Calculated properties

Ti3Co3Ge2Si [P-6, no. 174], +4.5% shear strain between [11-20] and [1-100]
functional: r2SCAN+rVV10
density of states N(E) averaged over approximately E_F ± 0.2 eV: 0.693 states/eV per atom

Cs2MgMnF6 [R3m]
functional: r2SCAN
net spin moment: 0.00 μB/atom

HgFe2S4 [Fd-3m, no. 227]
functional: MACE-MPA-0 (machine-learned potential)
remark: without LO-TO splitting
maximum zone-center phonon frequency (no LO-TO splitting): 368 cm^-1

L12 FePt3 [Pm-3m, no. 221]
functional: r2SCAN
remark: not the ground state
net spin moment: 1.18 μB/atom
observed: FePt3 (disordered fcc, Fm-3m): saturation moment per atom = 1 μB (disordered by cold working, low temperature)